Calculated properties

alpha-Al2O3, nitrogen atom occupying an oxygen lattice site (N_O), 1E20 defects/cm3 of charge +5, N shifted off its lattice site (interstitial-like, adjacent vacancy), phonon scattering by carriers not included; HSE06 (partly with r²SCAN force constants) + T-matrix and Boltzmann transport (remark: the same calculation in r2SCAN missed its lab check on dopants that give free carriers; the defect's scattering is probably a little low); defect contribution to the mean phonon scattering rate at 2 THz: 3.7 ns⁻¹; defect contribution to the mean phonon scattering rate at 3 THz: 20 ns⁻¹; defect contribution to the mean phonon scattering rate at 4 THz: 84 ns⁻¹; defect contribution to the mean phonon scattering rate at 6 THz: 390 ns⁻¹; defect contribution to the mean phonon scattering rate at 8 THz: 350 ns⁻¹; defect contribution to the mean phonon scattering rate at 12 THz: 340 ns⁻¹
beta-Ga2O3, phosphorus atom occupying an oxygen lattice site (P_O), 3-fold O site (bonded to 2 tetrahedral Ga), q = -1, off-site P, without phonon–carrier scattering, defect density 1e20 cm⁻³; r²SCAN + T-matrix and Boltzmann transport (remark: this method missed its lab check on dopants that give free carriers; the defect's scattering is probably a little low; the longest shear waves are probably too slow); defect contribution to the mean phonon scattering rate at 1 THz: 1.5 ns⁻¹
wurtzite AlN, tin atom occupying an aluminum lattice site (Sn_Al), +1 charge state, 1 × 10²⁰ defects per cm³, excluding phonon scattering by free carriers; PBEsol (partly with r²SCAN force constants) + T-matrix and Boltzmann transport (remark: the same calculation in r2SCAN missed its lab check on dopants that give free carriers; the defect's scattering is probably a little low); defect contribution to the mean phonon scattering rate at 2 THz: 2.8 ns⁻¹; defect contribution to the mean phonon scattering rate at 3 THz: 39 ns⁻¹; defect contribution to the mean phonon scattering rate at 4 THz: 400 ns⁻¹; defect contribution to the mean phonon scattering rate at 6 THz: 86 ns⁻¹; defect contribution to the mean phonon scattering rate at 8 THz: 80 ns⁻¹; defect contribution to the mean phonon scattering rate at 12 THz: 63 ns⁻¹
4H-CSi, gallium atom occupying a carbon lattice site (Ga_C), 4H, hexagonal carbon site, -1 charge state, defect density 1e20 cm⁻³, electron-phonon scattering neglected; PBEsol (partly with r²SCAN force constants) + T-matrix and Boltzmann transport (remark: the same calculation in r2SCAN missed its lab check on dopants that give free carriers; the defect's scattering is probably a little low); defect contribution to the mean phonon scattering rate at 2 THz: 0.78 ns⁻¹; defect contribution to the mean phonon scattering rate at 3 THz: 7.3 ns⁻¹; defect contribution to the mean phonon scattering rate at 4 THz: 110 ns⁻¹; defect contribution to the mean phonon scattering rate at 6 THz: 97 ns⁻¹; defect contribution to the mean phonon scattering rate at 8 THz: 130 ns⁻¹; defect contribution to the mean phonon scattering rate at 12 THz: 120 ns⁻¹
cubic diamond (C), Mn on C's site, charge +1, 2 unpaired electrons, no free-carrier scattering, 1e20 defects/cm³; PBEsol (partly with r²SCAN force constants) + T-matrix and Boltzmann transport (remark: the same calculation in r2SCAN missed its lab check on dopants that give free carriers; leaves out scattering by the defect's spin or reorientation; from a small supercell, whose images affect the defect strongly); defect contribution to the mean phonon scattering rate at 4 THz: 2.3 ns⁻¹; defect contribution to the mean phonon scattering rate at 6 THz: 200 ns⁻¹; defect contribution to the mean phonon scattering rate at 8 THz: 120 ns⁻¹; defect contribution to the mean phonon scattering rate at 12 THz: 64 ns⁻¹; defect contribution to the mean phonon scattering rate at 16 THz: 150 ns⁻¹; defect contribution to the mean phonon scattering rate at 24 THz: 110 ns⁻¹
wurtzite OZn, tin atom occupying a zinc lattice site (Sn_Zn), +2 charge state, 1 × 10²⁰ defects per cm³, excluding phonon scattering by free carriers; PBEsol (partly with r²SCAN force constants) + T-matrix and Boltzmann transport (remark: the same calculation in r2SCAN missed its lab check on dopants that give free carriers; the defect's scattering is probably a little low; the change in the bonds probably reaches beyond the atoms calculated); defect contribution to the mean phonon scattering rate at 1.5 THz: 5.1 ns⁻¹; defect contribution to the mean phonon scattering rate at 2 THz: 35 ns⁻¹; defect contribution to the mean phonon scattering rate at 3 THz: 48 ns⁻¹; defect contribution to the mean phonon scattering rate at 4 THz: 35 ns⁻¹
zincblende Ge0.5Si0.5, zinc interstitial (Zn_i), modeled as ordered, uncharged defects at 1E20/cm³; r²SCAN + T-matrix and Boltzmann transport (remark: this method missed its lab check; the real, disordered material conducts heat much less well); defect contribution to the mean phonon scattering rate at 0.5 THz: 0.019 ns⁻¹; defect contribution to the mean phonon scattering rate at 1 THz: 0.41 ns⁻¹; defect contribution to the mean phonon scattering rate at 1.5 THz: 4.1 ns⁻¹; defect contribution to the mean phonon scattering rate at 2 THz: 71 ns⁻¹; defect contribution to the mean phonon scattering rate at 3 THz: 75 ns⁻¹; defect contribution to the mean phonon scattering rate at 4 THz: 58 ns⁻¹
zinc-blende GaAs [F-43m], Zr on Ga's site, charge +1, no free-carrier scattering, 1e20 defects/cm³; HSE06 (partly with r²SCAN force constants) + T-matrix and Boltzmann transport (remark: the same calculation in r2SCAN missed its lab check on dopants that give free carriers; the defect's scattering is probably a little low; from a small supercell, whose images affect the defect strongly); defect contribution to the mean phonon scattering rate at 0.5 THz: 0.088 ns⁻¹; defect contribution to the mean phonon scattering rate at 1 THz: 1.9 ns⁻¹; defect contribution to the mean phonon scattering rate at 1.5 THz: 19 ns⁻¹; defect contribution to the mean phonon scattering rate at 2 THz: 120 ns⁻¹; defect contribution to the mean phonon scattering rate at 3 THz: 46 ns⁻¹; defect contribution to the mean phonon scattering rate at 4 THz: 6.2 ns⁻¹
cubic BN, lithium interstitial (Li_i), +1 charge state, 1 × 10²⁰ defects per cm³, excluding phonon scattering by free carriers; r²SCAN + T-matrix and Boltzmann transport (remark: this method missed its lab check on dopants that give free carriers; the defect's scattering is probably a little low); defect contribution to the mean phonon scattering rate at 3 THz: 0.037 ns⁻¹; defect contribution to the mean phonon scattering rate at 4 THz: 0.12 ns⁻¹; defect contribution to the mean phonon scattering rate at 6 THz: 0.63 ns⁻¹; defect contribution to the mean phonon scattering rate at 8 THz: 2.1 ns⁻¹; defect contribution to the mean phonon scattering rate at 12 THz: 13 ns⁻¹; defect contribution to the mean phonon scattering rate at 16 THz: 53 ns⁻¹
diamond cubic Si [Fd-3m], Ir on Si's site, neutral, 1 unpaired electron, 1e20 defects/cm³; HSE06 (partly with r²SCAN force constants) + T-matrix and Boltzmann transport (remark: the same calculation in r2SCAN missed its lab check; leaves out scattering by the defect's spin or reorientation; rough, as its electronic state depends on the k-points); defect contribution to the mean phonon scattering rate at 1 THz: 5.1 ns⁻¹; defect contribution to the mean phonon scattering rate at 1.5 THz: 290 ns⁻¹; defect contribution to the mean phonon scattering rate at 2 THz: 260 ns⁻¹; defect contribution to the mean phonon scattering rate at 3 THz: 250 ns⁻¹; defect contribution to the mean phonon scattering rate at 4 THz: 130 ns⁻¹; defect contribution to the mean phonon scattering rate at 6 THz: 120 ns⁻¹